DFT results

Task: estimate the HSE06 result for a pair made of scandium substituting for hafnium and lanthanum substituting for hafnium in ordered Hf0.5Zr0.5O2 [#7] (polar orthorhombic phase, Hf and Zr in alternate (001) planes, charge -1, spin 1/2, about C1 symmetry, nucleus: Sc with 7 O at 2.06 to 2.31 Å, part of the defect, 2.1 Å from the atom with the most spin) (remark: not checked against measurements; this charge is never the stable one).
Answer: ⁴⁵Sc quadrupolar coupling constant C_Q 21.7 MHz and asymmetry parameter η 0.76

Q: What does PBEsol on HSE06 geometries give for a pair made of scandium substituting for silicon and magnesium substituting for silicon in 4H-SiC [#186] (4H polytype, charge -1, spin 1, on the hexagonal site of Si and the quasi-cubic site of Si, about C1 symmetry, nucleus: Sc with 4 C at 2.10 to 2.18 Å, part of the defect, 2.1 Å from the atom with the most spin) (remark: not checked against measurements; the ground state is unsure)?
A: The ⁴⁵Sc quadrupolar coupling constant C_Q is 9.00 MHz.